| Compound | Symmetry | System | Functional | Result |
|---|---|---|---|---|
| trigonal BeVO2 | P3m1 | - | r2SCAN+U | largest atomic magnetic moment 1.98 Bohr magnetons; J_s 0.00 T; energy of the lowest non-ferromagnetic order relative to the ferromagnetic state -326 meV per magnetic atom |
| orthorhombic TiCu3 | Pmmn | - | r²SCAN | net magnetization 0.00 μB/atom |
| Cs3RbTe3S3 | P1 | - | r²SCAN | electronic contribution to the dielectric constant from r2SCAN 5.31 |
| orthorhombic PbSb2S4 | Pnma | - | r2SCAN with the gap of HSE06, with independent particles | Im(ñ) of the film at 365 nm 2.63; n_film(365 nm) 3.98 |
| tetragonal Ba2La2HgZnTl2 | P-4m2 | - | r²SCAN | D_calc 7.68 g/cm3; E_coh per atom 2.67 eV per atom; DOS(E_F) 0.477 per eV per atom |
| orthorhombic magnesium ditelluride | Pnnm | temperature: 300 | r²SCAN | κ_L along the highest-κ direction at 300 K (r2SCAN, BTE) 4.93 W/(m K); κ_L (avg., isotopically pure, 300 K, r2SCAN-BTE) 3.56 W/(m K); relative weight of four-phonon processes in the scattering of heat-conducting phonons at 300 K (r2SCAN Boltzmann transport) 16.0 %; mean free path above which phonons carry half of the heat at 300 K (Boltzmann transport, r²SCAN) 20.4 nm; lattice thermal conductivity along the a axis at 300 K from the Boltzmann transport equation with r2SCAN 2.89 W/(m K); r2SCAN lattice thermal conductivity κ_L in the b direction at 300 K from the phonon Boltzmann equation 2.58 W/(m K) |
| cubic Ba3PCl3 | Pm-3m | - | GW (G0W0 from r2SCAN) | theoretical energy gap 2.31 eV |
| Be2Al2O5 | Pna21 | - | r²SCAN | electronic contribution to the dielectric constant from r2SCAN 2.77 |
| Hf2BTe MAX phase | - | - | r²SCAN | E_form -0.86 eV per atom |
| tetragonal Bi2HfO4S | P4/mmm | - | r2SCAN+rVV10 | electron density-of-states effective mass 0.21 m0; hole density-of-states effective mass 1.12 m0; minimum CB to CB+1 separation ΔE_min around the CBM 2.14 eV; smallest principal value of the conduction-band effective mass tensor 0.21 m0; effective electron mass m_n* in the direction of largest mass 0.24 m0; energy separation between the CBM and the opposite-spin conduction band edge 0.00 eV |
| tetragonal Mn4FeAs4 (120) | I4/m | - | r²SCAN | WF 4.62 eV |
| orthorhombic LaAl2N3 | Cmc2_1 | - | r2SCAN+rVV10 | K_0 162 GPa |
| Re2C | P63/mmc | (0001) surface | r²SCAN | WF 5.94 eV |
| hexagonal Cs2KSb | P6_3/mmc | temperature: 300 | Boltzmann equation in r2SCAN+rVV10 | BTE-calculated mean phonon thermal conductivity κ_ph at 300 K using the r²SCAN functional 0.57 W/(m K); smallest eigenvalue of the κ_L tensor at 300 K (r2SCAN-BTE) 0.53 W/(m K); lattice thermal conductivity anisotropy ratio κ_max/κ_min at 300 K (BTE, r2SCAN) 1.24; r2SCAN Boltzmann-equation mean phonon linewidth relative to frequency at 300 K 4.96 %; ratio of coherence conductivity κ_c to total lattice thermal conductivity κ_L at 300 K (BTE with the r2SCAN functional) 14.11 % |
| Sr4Sb2Se | Cc | carriers: both | HSE | HSE06 minimum direct VB1–VB2 splitting near the VBM 0.08 eV; larger of the electron and hole density-of-states effective masses (HSE06) 0.41 m0 |
| Ba6Gd2Te3O18 | I4/mmm | - | r²SCAN | K_0 109 GPa |
| tetragonal Ti4Re3 | I4/mmm | - | GGA-PBEsol | E_form -0.34 eV per atom |
| monoclinic ordered In0.5Ga1.5O3 | Cm | temperature: 300, carriers: electrons, doping: 19 | r²SCAN | longitudinal (P-wave) modulus fed into AMSET 252 GPa |
| trigonal Sn3SbTe2 (01-12) | P-3m1 | - | r2SCAN+rVV10 | E_surf 0.39 J/m2 |
| In5Pb2Te2 | P4/nmm | - | r²SCAN | width of the photon-energy interval showing hyperbolic behaviour 0.16 eV; chroma in the L*a*b* color space 5; lightness L* 89; CIELAB a* -3; CIE 1976 colour parameter b* -5; lowest principal plasma energy 2.22 eV |
| orthorhombic Ba2Nb5V3O11N | Amm2 | - | r²SCAN | charge-current spin polarization P_j (majority spin positive) 0.00 %; ω_p,min over all directions 2.25 eV; maximum plasma frequency over all directions 2.90 eV; ρλ figure of merit 26.6 10⁻¹⁶ Ω m²; ρλ along the best axis 23.5 10⁻¹⁶ Ω m²; highest ρλ among the transport axes 35.6 10⁻¹⁶ Ω m² |
| tetragonal ZnGa2SnN4 | P-42m | - | r²SCAN | shear modulus 90 GPa; tensile modulus 230 GPa |
| Co3Pt | I4/mmm | - | r²SCAN | D_calc 12.71 g/cm3; decomposition energy (negative if stable) 51 meV/atom; E_coh per atom 5.03 eV per atom; DOS(E_F) 0.80 per eV per atom |
| rhombohedral ordered Ga0.2Al0.8N | R3m | - | HSE | E_form -1.29 eV per atom |